Calculations on BaLaTe2 in R-3m, #166 (-1% (0001) biaxial strain) with PBEsol (remark: without LO-TO splitting) yield a highest optical phonon frequency at Γ of 144 1/cm.

With r2SCAN, we obtain for YBO3 (yttrium orthoborate) in Pnma, #62 (remark: doubtful: two programs disagree under PBEsol) a b-axis lattice constant of 8.613 Å.